formula & symmetry & method & remark & formation energy per atom [eV per atom] \\
\hline
Li7NbO6 & R3 & PBE & doubtful: it includes the strain energy of another functional's geometry & -2.1 \\
C3 Nb1 Ta1 V1 & P3m1 & PBEsol & - & -0.6 \\